Calculated properties

wurtzite gallium nitride (P6₃mc), Sb_Ga center, charge +1, spin 1/2, about C3v symmetry, nucleus: Ga with 4 N at 1.93 to 1.96 Å, 1.96 Å from the atom with the most spin, mean of 3 alike by r2SCAN on HSE06 geometries → ⁶⁹Ga nuclear quadrupole coupling eQV_zz/h 11.0 MHz, N↑ − N↓ in the atom's Voronoi cell 0.002 electrons